{"compound": "Zn6Ga8Al", "space_group": "P-31m", "method": "DFT (r2SCAN)", "electrons per atom (filled shells, Al 3p)": 2.5, "band centre from the Fermi level (filled shells, Al 3p) [eV]": -3.78}
{"compound": "Ca2Cu3AgGe4", "space_group": "P-4m2", "method": "DFT (r2SCAN)", "width of hyperbolic range [eV]": 0.00, "mean interband ε2 from 800 to 2500 nm": 30}
{"compound": "LaAg₃Ga₃", "space_group": "P2₁/m, #11", "method": "DFT (r2SCAN)", "unscreened plasma energy of free electrons [eV]": 4.04, "least unscreened plasma energy over polarisations [eV]": 2.96, "lowest plasmon [eV]": 11.95, "plasmonic quality −ε1/ε2 at 633 nm": 0.21, "sunlight absorbed by an opaque piece [%]": 37, "daylight through a 10 nm film [%]": 23}
{"compound": "RbInGa₂Cl₈", "space_group": "P3̄, #147", "method": "r2SCAN+rVV10", "nearest neighbours (Ga–Cl) [Å]": 2.18, "nearest neighbours (In–Cl) [Å]": 3.15, "nearest neighbours (Rb–Cl) [Å]": 3.65}